Calculated properties

rutile-type CoF₂, -3.6% equibiaxial strain in (001), other strain components zero
functional: PET-OMat-S (machine-learned potential)
E_strained − E_unstrained: 22.07 meV/atom
average in-plane normal stress (+ tensile, − compressive): -8.836 GPa

ScAlIn₂O₆ (No. 146), uniaxially strained by -4.5% along [0001], zero transverse strain
functional: DFT-PBE
E_strained − E_unstrained: 17.78 meV/atom
uniaxial stress (tension positive): -11.07 GPa

C15 NbCr₂, +2% equibiaxial strain in (111), other strain components zero
functional: PET-OMat-S (machine-learned potential)
E_strained − E_unstrained: 15.70 meV/atom
average in-plane normal stress (+ tensile, − compressive): 8.805 GPa

CrTi₅ZrN₇ (No. 107), +2.4% [001]/[100] shear strain
functional: MACE-MPA-0 (machine-learned potential)
E_strained − E_unstrained: 1.665 meV/atom
shear component of the stress tensor: 2.241 GPa

GeBi₂STe₃, isolated sheet, +3% in-plane uniaxial strain perpendicular to the shortest lattice vector
functional: MACE-MPA-0 (machine-learned potential)
E_strained − E_unstrained: 3.864 meV/atom
uniaxial stress (tension positive): 1.811 N/m

MgSnO₃ (No. 160), -1% isotropic strain within the (0001) plane
functional: optB88-vdW
E_strained − E_unstrained: 3.022 meV/atom
average in-plane normal stress (+ tensile, − compressive): -3.411 GPa

HgZnS2 (P3m1), +1% biaxial strain in the (10-10) plane
functional: DFT-PBEsol
E_strained − E_unstrained: 1.354 meV/atom
average in-plane normal stress (+ tensile, − compressive): 1.034 GPa

trigonal Te (No. 152), +0.75% isotropic strain within the (112̄0) plane
functional: PBE+D3(BJ)
E_strained − E_unstrained: 0.971 meV/atom
average in-plane normal stress (+ tensile, − compressive): 0.637 GPa

Sc₄Al₃N₇ (No. 166), -4.5% isotropic strain within the (0001) plane
functional: DFT-PBEsol
E_strained − E_unstrained: 77.34 meV/atom
average in-plane normal stress (+ tensile, − compressive): -29.59 GPa

InAlSb₂ (No. 8), under uniaxial strain of +1% in the [010] direction
functional: MACE-MPA-0 (machine-learned potential)
E_strained − E_unstrained: 0.306 meV/atom
uniaxial stress (tension positive): 0.374 GPa

InGaAlN3 (P3m1), -0.75% biaxial strain in the (11-20) plane
functional: PET-OMat-S (machine-learned potential)
E_strained − E_unstrained: 1.640 meV/atom
average in-plane normal stress (+ tensile, − compressive): -3.364 GPa

SnPb2SiGe4 (Amm2), +0.75% biaxial strain in the (010) plane
functional: DFT-r2SCAN
E_strained − E_unstrained: 1.008 meV/atom
average in-plane normal stress (+ tensile, − compressive): 0.784 GPa

LiCaAlF6 (P-31c), +2% biaxial strain in the (0001) plane, other dimensions held
functional: DFT-PBE
E_strained − E_unstrained: 3.212 meV/atom
average in-plane normal stress (+ tensile, − compressive): 2.783 GPa

TiSSe, isolated sheet, +2.4% in-plane uniaxial strain perpendicular to the shortest lattice vector
functional: GFN1-xTB (tight binding)
E_strained − E_unstrained: 2.399 meV/atom
uniaxial stress (tension positive): 0.990 N/m

WO3 (P4/nmm), -1.6% biaxial strain in the (001) plane
functional: DFT-r2SCAN
E_strained − E_unstrained: 10.49 meV/atom
average in-plane normal stress (+ tensile, − compressive): -7.181 GPa

B2 CoFe (Pm-3m), -3% uniaxial strain along [110]
functional: MEAM (force field)
E_strained − E_unstrained: 6.185 meV/atom
uniaxial stress (tension positive): -5.214 GPa

Ni₅Au₃ (No. 139), -3% isotropic strain within the (110) plane
functional: SevenNet-0 (machine-learned potential)
E_strained − E_unstrained: 13.06 meV/atom
average in-plane normal stress (+ tensile, − compressive): -5.460 GPa

TiWO₅ (No. 31), +1.5% [010]/[100] shear strain
functional: DFT-r2SCAN
E_strained − E_unstrained: 0.564 meV/atom
shear component of the stress tensor: 0.910 GPa

GeSi₅ (No. 119), -2.25% equibiaxial strain in (001), other strain components zero
functional: SevenNet-0 (machine-learned potential)
E_strained − E_unstrained: 14.00 meV/atom
average in-plane normal stress (+ tensile, − compressive): -4.945 GPa

AlSbO₄ (No. 152), -1.5% isotropic strain within the (0001) plane
functional: PBE+D3
E_strained − E_unstrained: 0.957 meV/atom
average in-plane normal stress (+ tensile, − compressive): -0.731 GPa

Hf₂Zr₂TiN₅ (No. 107), +1.2% [001]/[110] shear strain
functional: PET-OMAD-S (machine-learned potential)
E_strained − E_unstrained: 0.552 meV/atom
shear component of the stress tensor: 1.305 GPa

SnGe₂SiO₈ (No. 44), +1.5% isotropic strain within the (100) plane
functional: DFT-PBEsol
E_strained − E_unstrained: 7.452 meV/atom
average in-plane normal stress (+ tensile, − compressive): 8.218 GPa

HfWCo (No. 69), +1.5% isotropic strain within the (100) plane
functional: CHGNet 0.3.0 (machine-learned potential)
E_strained − E_unstrained: 4.478 meV/atom
average in-plane normal stress (+ tensile, − compressive): 3.109 GPa

RbKDy2S4 (C2/m), -3% biaxial strain in the (001) plane, other dimensions held
functional: SevenNet-0 (machine-learned potential)
E_strained − E_unstrained: 17.80 meV/atom
average in-plane normal stress (+ tensile, − compressive): -3.787 GPa

HfSeTe (No. 10), uniaxially strained by +2.4% along [100], zero transverse strain
functional: PBE+D3(BJ)
E_strained − E_unstrained: 1.891 meV/atom
uniaxial stress (tension positive): 0.935 GPa

NbP (No. 109), -3% isotropic strain within the (110) plane
functional: RPBE
E_strained − E_unstrained: 40.67 meV/atom
average in-plane normal stress (+ tensile, − compressive): -14.21 GPa

Hf₂ZrTiN₄ (No. 10), +2% isotropic strain within the (001) plane
functional: PET-OMat-S (machine-learned potential)
E_strained − E_unstrained: 11.29 meV/atom
average in-plane normal stress (+ tensile, − compressive): 7.935 GPa

Mn₃Fe₃Sn₂N₂ (No. 115), +0.8% isotropic strain within the (100) plane
functional: PET-OMat-S (machine-learned potential)
E_strained − E_unstrained: 0.901 meV/atom
average in-plane normal stress (+ tensile, − compressive): 1.485 GPa

W₂TeO₉ (No. 65), uniaxially strained by -3.6% along [001], zero transverse strain
functional: DFT-PBEsol
E_strained − E_unstrained: 39.84 meV/atom
uniaxial stress (tension positive): -24.92 GPa

WMoN2 (P-3m1), +3% uniaxial strain along [0001]
functional: PET-OMat-S (machine-learned potential)
E_strained − E_unstrained: 17.49 meV/atom
uniaxial stress (tension positive): 17.75 GPa

LiInTe₂ (No. 160), +2% isotropic strain within the (0001) plane
functional: PET-OMat-S+D3(BJ) (machine-learned potential)
E_strained − E_unstrained: 4.518 meV/atom
average in-plane normal stress (+ tensile, − compressive): 1.135 GPa

LiInO₂ (No. 166), uniaxially strained by +1.5% along [0001], zero transverse strain
functional: DFT-PBEsol
E_strained − E_unstrained: 0.802 meV/atom
uniaxial stress (tension positive): 2.092 GPa